Calculated properties

MgSnBi2 (I-42d) by LDA (remark: doubtful: it includes the strain energy of another functional's geometry) => E_f 0.02 eV/atom
In2PbS5 (P1), cell parameters taken from In2SnS5 by HSE06 => nearest-neighbor distance averaged over all atoms 2.435 angstrom, average Pb-site bond length (4 nearest neighbors) 2.509 angstrom
Si2HCl5 (P2_1/c), uniaxial [001] strain of +1.2% by HSE06+D3 => a 7.409 angstrom, b lattice parameter 12.70 angstrom, unit-cell edge length c 10.28 angstrom, density 1.692 g/cm³, nearest-neighbor distance averaged over all atoms 1.893 angstrom, shortest Cl nearest-neighbour distance 2.031 angstrom
MnAl (Pm-3m), uniaxial [111] strain of +1.5% by r2SCAN => magnetic moment 1.59 Bohr magnetons per atom
Ti2CrRu (Fm-3m) by r2SCAN => magnetic moment 0.44 Bohr magnetons per atom
BN (F-43m), under biaxial strain of -1% in the (111) plane by PBEsol => total energy per atom referenced to zero strain 4.176 meV/atom, ⟨σ∥⟩ (tension positive) -11.12 GPa
Rb2PbHfSe4 (P2/m) by SCAN+rVV10 => orientationally averaged effective hole mass (harmonic average) 0.366 mₑ
Mo6Al7 (R-3m), +2% uniaxial strain along [0001], other dimensions held by HSE06 => density of states within about 0.4 eV of the Fermi energy 0.443 states/eV per atom
C4F6 (R-3m), at 1.5 GPa by MACE-MPA-0+D3(BJ) (machine-learned potential) => average volume per atom 12.6 A^3/atom
C4H10Se (P2_1), external pressure of 2 GPa by DD-r2SCANH => calculated E_gap 5.96 eV
TiTa4Cr5 (P4/mmm) by vdW-DF3-opt2 => density of states within about 0.2 eV of the Fermi energy 1.209 states/eV per atom
KIn2TiCl6 (R3) by BLYP => density of states within about 0.2 eV of the Fermi energy 0.710 states/eV per atom, spin polarization near the Fermi level 100 %, max. atomic spin moment ms 0.953 μ_B
ZrHfPd2Si4 (Pm) by r2SCAN (remark: doubtful: it relaxed to a cell whose proportions differ from the given one's by over 8%) => average volume per atom 16.5 A^3/atom
Fr3CuAg2P2 (C2/m) by HSE06 => density 6.368 g/cm³, nearest-neighbor distance averaged over all atoms 2.873 angstrom, a 11.18 angstrom, b lattice parameter 6.625 angstrom, unit-cell edge length c 8.014 angstrom, conventional unit cell angle β 117.4 °
Pt7Al (Fm-3m), external pressure of 2 GPa by GFN1-xTB (tight binding) => average volume per atom 16.1 A^3/atom
Zr2NiSbP (P63/mmc), on the lattice of Zr2NiAsP by PBEsol+DMFT => largest persistent d-electron local moment in the paramagnet 0.019 μ_B, max. instantaneous d moment 0.972 μ_B, quasiparticle mass renormalization 1.029
TiVO4 (I4_1md) by MACE-MPA-0 (machine-learned potential) => average volume per atom 10.5 A^3/atom
Ba3SSe2 (P-3m1), under biaxial strain of -1% in the (11-20) plane by GW (G₀W₀@r2SCAN) => calculated minimum direct band gap 3.614 eV
La4RhAg2In (R-3m), under biaxial strain of +3% in the (0001) plane by PBEsol => average volume per atom 26.8 A^3/atom
Sn3P2Se6 (P-3) by r2SCAN (remark: doubtful: the gap is so narrow that the bands may be crossed or inverted) => calculated minimum direct band gap 0.812 eV
GeCrF6 (R-3) by PBEsol (remark: without LO-TO splitting) => ω_max(Γ) 495 1/cm
K2AgCoCl6 (P-3m1) by WC => effective mass of electrons 1.63 mₑ
La3Fe2Ge2 (Immm) by HSE06 => E_f -0.03 eV/atom
Sr2In6Pb (P-3m1) by HSE06 => density of states within about 0.2 eV of the Fermi energy 0.403 states/eV per atom
Ca4GeTe2S3 (C2) by HSE06 => calculated E_gap 2.53 eV
Zn2SSe (R3m), at 4.5 GPa by GLLB-SC => effective mass of electrons 0.17 mₑ
Ta3Os (Pm-3n), uniaxial [110] strain of -1.5% by r2SCAN => average volume per atom 16.9 A^3/atom
WAl3 (I4/mmm) by PBEsol => E_f -0.10 eV/atom
Y4C3 (I-43d), at 3 GPa by r2SCAN => orientationally averaged effective hole mass (harmonic average) 0.191 mₑ
TiAl2 (I4_1/amd), under biaxial strain of +1% in the (001) plane by MEAM (force field) => total energy per atom referenced to zero strain 2.072 meV/atom, ⟨σ∥⟩ (tension positive) 1.984 GPa
KBiF6 (R-3) by r2SCAN (remark: doubtful) => orientationally averaged effective hole mass (harmonic average) 8.327 mₑ
K2LiGaF6 (Fm-3m) by PBEsol => ν (Hill average) 0.271, aggregate compressional wave velocity VP 4.980 km/s, isotropic aggregate VS 2.790 km/s, Debye temperature ΘD from the average sound velocity 398.1 K